Simulation summary

1. trigonal Sn4CuAuCo2 (P-3m1), (10-10) face, 7.0 Å film: DFT-HSE06 computed bandgap energy 0.00 eV
2. Ca3Ag2Al7 (R-3m), Pd substituting for Ag, 1 in 8: SevenNet-0 (machine-learned potential) substitution energy E_sub -1.29 eV
3. cubic CaSrSi (F-43m), (1 1 0) face, 10.4 Å film: MS-PBEl (remark: doubtful: it includes the strain energy of another functional's geometry) E_surf 0.62 J/m^2
4. CdI2 (P-3m1), In substituting for Cd (site 3 of 3), 1 in 12: DFT (LDA) (remark: doubtful: the moment doesn't fit the electron count, so bands are partly filled on this k-mesh) net spin magnetic moment per cell 0.555 Bohr magnetons, maximum site-projected spin moment 0.174 Bohr magnetons
5. tetragonal TlFr4Br5 (I4): DFT-PBEsol mean atomic volume 46.5 Å³/atom
6. stannite Cu2CdSnSe4 (I-42m), Mn substituting for Sn, 1 in 4: DFT-r2SCAN substitution energy E_sub -0.32 eV
7. orthorhombic ordered CdSe0.25Te0.75 (Amm2): DFT-PBEsol mean atomic volume 32.7 Å³/atom
8. BaGdO3 (R-3c), (10-10) surface, 3.6 Å film: DFT-PBEsol average nearest-neighbor distance 2.208 Å, film thickness measured between the outermost atomic centers 3.001 Å
9. tetragonal AlMg3Sr4 (P4/mmm), neutral Mg-site vacancy (VMg) (8-fold site), 32-atom cell, from the pure elements: r2SCAN+SOC (remark: doubtful: it includes the strain energy of another functional's geometry) formation energy 0.55 eV
10. monoclinic AgGe2P3 (Cc): r2SCAN0 (remark: doubtful) computed bandgap energy 1.10 eV
11. cubic PbF3 (Fm-3m): GLLB-SC mh* (harmonic average over directions) 1.070 m₀
12. Cs2PdBi2 (Cmcm), (010) surface, 22.7 Å film: r2SCAN+D3(BJ) E_surf 0.23 J/m^2